Simulation summary

Compound, Case, Method, Remark, Quadrupole coupling C_Q of ¹⁷O [MHz]
amorphous InGaZnO4 (cooled at 3 K/ps), "O atom (bonded to 2 Ga and 1 Zn; 3.81 Å from the defect) at an O vacancy (charge 0; the missing O was bonded to 1 In, 1 Ga and 2 Zn; nearest metals Ga at 1.5 Å, Zn at 1.5 Å, In at 2.2 Å, Zn at 2.5 Å and Zn at 3.6 Å)", HSE06 on r²SCAN geometries, such values missed their lab check; a learned potential made the glass, 5.26